{"formula": "trigonal HfMoSe3Te", "sg": "P3m1, #156", "case": "neutral interstitial O atom (O_i), 24-atom cell", "xc": "rev-vdW-DF2", "density of states N(E) averaged over approximately EF ± 0.4 eV [states/eV per atom]": 0.258}
{"formula": "reidite (zirconium orthosilicate)", "case": "(001) facet, 5.3 Å film", "xc": "PBE", "⟨dNN⟩ [Å]": 1.739, "slab thickness d between the centres of the outermost atoms [Å]": 4.329, "closest atom–atom distance [Å]": 1.667}
{"formula": "B2 ScAl", "sg": "Pm-3m, #221", "case": "Ni-for-Sc substitution (NiSc), 1 in 16", "xc": "r²SCAN", "density of states N(E) averaged over approximately EF ± 0.4 eV [states/eV per atom]": 0.465}
{"formula": "rhombohedral In2GaAlAs4", "sg": "R3m, #160", "case": "neutral antisite In on the As sublattice (InAs) (next to 4 In), 32-atom cell", "xc": "r²SCAN", "mean radial shift ⟨Δr⟩ of the defect's first neighbours (negative if inward) [Å]": 0.114, "largest displacement magnitude among host-lattice atoms [Å]": 0.203}